With DD-RSH-CAM, we obtain for interstitial Ag in anatase TiO2 [I41/amd] (remark: a lower state may be missing; this method missed its lab check on levels) a zero phonon line (hole capture at charge +1) of 2.51 eV, a relaxation energy (hole capture at charge +1) of 1.12 eV, a mean phonon energy (hole capture at charge +1) of 68 meV, a lower bound on the Huang Rhys factor (hole capture at charge +1) of 16.6, a classical barrier to nonradiative capture (hole capture at charge +1) of 0.43 eV and an emission peak if radiative (hole capture at charge +1) of 1.39 eV.
With HSE06, we obtain for C on Y's site in YAG (Y3Al5O12) [Ia-3d] (remark: this method missed its lab check on levels) a zero phonon line (hole capture at charge 0) of 3.67 eV, a relaxation energy (hole capture at charge 0) of 2.45 eV, a mean phonon energy (hole capture at charge 0) of 95 meV, a lower bound on the Huang Rhys factor (hole capture at charge 0) of 25.8, a classical barrier to nonradiative capture (hole capture at charge 0) of 0.15 eV and an emission peak if radiative (hole capture at charge 0) of 1.22 eV.
Calculations on the point defect W_{i} in InAl7N8 [Cm, #8] (ordered alloy) with DD-RSH-CAM (remark: a lower state may be missing; this method missed its lab check on levels) yield a zero phonon line (hole capture at charge +2) of 2.65 eV, a relaxation energy (hole capture at charge +2) of 0.64 eV, a mean phonon energy (hole capture at charge +2) of 82 meV, a lower bound on the Huang Rhys factor (hole capture at charge +2) of 7.8, a classical barrier to nonradiative capture (hole capture at charge +2) of 1.58 eV and an emission peak if radiative (hole capture at charge +2) of 2.01 eV.
Calculations on the point defect C_{i} in diamond cubic Si with DD-RSH-CAM (remark: a lower state may be missing; this method missed its lab check on levels) yield a zero phonon line (electron capture at charge +1) of 0.71 eV, a relaxation energy (electron capture at charge +1) of 0.15 eV, a mean phonon energy (electron capture at charge +1) of 53 meV, a lower bound on the Huang Rhys factor (electron capture at charge +1) of 2.9, a classical barrier to nonradiative capture (electron capture at charge +1) of 0.51 eV and an emission peak if radiative (electron capture at charge +1) of 0.56 eV.